HfZr4Se7Te3 (P3m1), Cl substituting for Se (site 7 of 7), 1 in 21
functional: HSE12s
density of states within about 0.4 eV of the Fermi level: 0.220 states/eV per atom

indium nitride (F-43m, No. 216), indium-site gallium, substituted fraction x = 1/16
functional: BLYP
theoretical gap between filled and empty levels: 0.000 eV

Ge9C (Imm2)
functional: PET-MAD-S 1.6 (machine-learned potential)
remark: without LO-TO splitting
highest zone-center phonon: 602 cm⁻¹

InGa5Se2S4 (Cm), sheet, 1 layer
functional: LAK
remark: doubtful: it includes the strain energy of another functional's geometry
formation energy: -0.8 eV per atom

HfAu5 intermetallic (Cmmm, No. 65), (100)-oriented surface, 13.0-Å-thick slab
functional: hybrid DFT (HSE06)
work function: 4.8 eV

gallium aluminum nitride (Ga5AlN6) (C222, No. 21), neutral missing gallium atom (site 1 of 3), 24 atoms/cell
functional: DFT (r2SCAN)
remark: doubtful: the cell, or its vacuum, may be too small for this result
mean outward shift of the defect site's first shell of neighbours: 0.472 Å
largest shift of a host atom: 0.812 Å

strontium gold copper germanide (SrAuCuGe2) (I-4m2, No. 119), (100)-oriented surface, 6.5-Å-thick slab
functional: HSEsol
theoretical band gap: 0.0 eV

Pd2Au8Al intermetallic (P-1, No. 2), neutral missing gold atom (site 4 of 4), 33-atom supercell, elemental reference states
functional: hybrid DFT (HSE06)
remark: doubtful: it includes the strain energy of another functional's geometry
formation energy: 0.5 eV